DFT results

Bi2O2Te (I4/mmm) by DFT (r2SCAN) → G 35 GPa, Young's modulus 92 GPa
Pr2Ni3Ge5 (021) surface (Ibam), nonmagnetic calculation by DFT (r2SCAN) → E_vac − EF 4.01 eV
TmZnAsO (103) surface (P4/nmm) by DFT (r2SCAN) (remark: may be polar) → surface energy per unit area 0.96 J/m²
AgCd3 (P-6m2) by DFT (r2SCAN) → heat of formation -0.03 eV atom⁻¹ [expt.: AgCd3 (P63/mmc): formation enthalpy = -20 kJ/mol (298 K)]
CrPt6Al (P4/mmm) by DFT (r2SCAN) → max. atomic moment 3.17 μ_B, magnetisation μ0M 0.30 T, magnitude of the spin polarization at the Fermi level 41 %, energy by which FM order is favored over the best competing order 17 meV per magnetic atom
SrCu4P3 (P4/mmm) by DFT (r2SCAN) → magnetic moment per atom 0.00 μB per atom
AlSiCN (Pmc21) by DFT (r2SCAN) → theoretical bandgap energy 2.26 eV
scheelite-type BaMoO4 by r2SCAN+U → theoretical smallest valence-to-conduction band separation at the same k-point 4.53 eV [expt.: optical gap = 4.5 eV (scheelite, powder, ball-milled 5 h at 500 rpm, crystallite size 24 nm, UV-Vis absorption)]
ZnAl2GeN4 (I-42m) by a fit to the RPA's screening (on r2SCAN's bands) → range-separation parameter of the model dielectric function 1.42 Å⁻¹
ScSbTe3 (Pnma) by r2SCAN+D4 → heat of formation -0.77 eV atom⁻¹
Ti8O13 (C2/m) by DFT (r2SCAN) → G 81 GPa, Young's modulus 213 GPa
Li4In4Sn (I4/mmm) by r2SCAN+rVV10 → ρ 5.36 g/cm^3, ΔE vs. competing phases 71 meV/atom, cohesion energy 2.56 eV atom⁻¹, density of states at the Fermi level 0.30 per eV per atom